DFT results

Formula & Theory & Remark & Spin-up resistance-area product [fΩ m²] & AR_↓ [fΩ m²] \\
\hline
twin boundary on the (11$\bar{2}$3) plane of WC-type TaN & PBEsol + Landauer transport & the same calculation in r2SCAN missed its lab check on pure metals' clean boundaries; sensitive to the cell, as the crystal has few channels & 54.4 & 60.2 \\